Computed values

the gas-phase oxidative addition CoCl2 + Si2H6 → Co(SiH3)2Cl2 | r2SCAN-D4 on a saddle from the learned potential OrbMol-v2 (remark: not checked against measurements; DFT didn't confirm this saddle) | transition-state electronic energy relative to the separated reactants (doublet path, step 2 of 2): 11.9 kJ/mol
insertion reaction CoCl2 + SiCl2 → Co(SiCl3)Cl in the gas phase | ωB97M-V on a saddle from the learned potential OrbMol-v2 (remark: not checked against measurements; DFT didn't confirm this saddle) | transition-state electronic energy relative to the separated reactants (quartet path): -80.5 kJ/mol